Simulation summary

crystal & case & functional & remark & result \\
\hline
SiO2(101) (α-cristobalite, 4.9 NH2/nm²) & reaction N-H* + HfCl4 → N-HfCl3* + HCl (first ligand exchange), 1.63 nm² cell & rev-vdW-DF2//r2SCAN+rVV10 & not checked against measurements; the surface is metastable, as it has a lower form & adsorption energy prior to reaction, negative for binding -1.43 eV; E(separated products) − E(separated reactants) -0.07 eV; ΔE_rxn from the separated reactants to the adsorbed products, prior to desorption -0.36 eV; desorption energy of the gas-phase product 0.28 eV \\
otherwise H-passivated Ge(001)-2×1 surface & reaction PH2C(CH3)3(g) → PHC(CH3)3* + H* (dissociative adsorption) at the two atoms of one dimer (bare Ge and bare Ge), 2.56 nm² cell & RPBE//r2SCAN+rVV10 & not checked against measurements & adsorption energy prior to reaction, negative for binding -0.41 eV; energy of the product relative to the separated reactants -0.65 eV \\
β-Si3N4(0001) with mixed NH2 (6.0 per nm²) and NH (6.0 per nm²) termination & reaction N-H* + SiMe3Cl → N-SiMe2Cl* + CH4 (first ligand exchange), 1.50 nm² cell & RPBE//r2SCAN+rVV10 & not checked against measurements & adsorption energy prior to reaction, negative for binding 0.16 eV; E(separated products) − E(separated reactants) -0.38 eV; ΔE_rxn from the separated reactants to the adsorbed products, prior to desorption -0.28 eV; desorption energy of the gas-phase product -0.10 eV \\
H-terminated Si(111) (one H per surface Si atom) & reaction Si-H* + AlMe3 → Si-AlMe2* + CH4 (ligand exchange on a hydrogen-ended surface), 1.15 nm² cell & HSE06-D3(BJ)//r2SCAN+rVV10 with a CCSD(T) cluster correction & not checked against measurements & adsorption energy prior to reaction (negative values indicate binding) -0.49 eV; net energy change from isolated reactants to isolated products -0.74 eV; energy of the adsorbed products relative to the separated reactants, prior to desorption -0.91 eV; E_des of the gas-phase product 0.16 eV \\